{"formula": "LiGe2MoO6", "sg": "C2/c", "xc": "r²SCAN+U shifted to the HSE06 gap", "direct-transition absorption onset at α = 1 × 10⁴ cm⁻¹ [eV]": 3.54, "theoretical offset of the absorption onset above the band gap [eV]": 0.74, "direct-transition absorption onset at α = 10 × 10⁴ cm⁻¹ [eV]": 4.70, "direct contribution to the absorption coefficient at 589 nm [per μm]": 0.00, "ideal PCE at 0.5 μm absorber thickness (direct transitions only) [%]": 2.3}
{"formula": "BaO₈PdS₂", "sg": "C2/m", "xc": "DFT (r2SCAN)", "bulk modulus [GPa]": 32}
{"formula": "ClH₂I₃K₆", "sg": "C2/m", "xc": "r²SCAN+rVV10", "average QTAIM atomic volume of K [Å3]": 23.6, "average QTAIM atomic volume of H [Å3]": 27.2, "average QTAIM atomic volume of I [Å3]": 57.5, "average QTAIM atomic volume of Cl [Å3]": 40.1}
{"formula": "Ga₂Mg₃PtY₃", "sg": "P6̄2m", "xc": "DFT (r2SCAN)", "unscreened free-carrier plasma energy ħω_p [eV]": 3.32, "minimum unscreened ħω_p over polarizations [eV]": 2.56, "lowest volume plasmon energy Ep [eV]": 12.97, "Q_LSP (−ε′/ε″) at 633 nm": 0.15, "total solar absorptance of an opaque surface [%]": 42, "VLT (10 nm film) [%]": 24}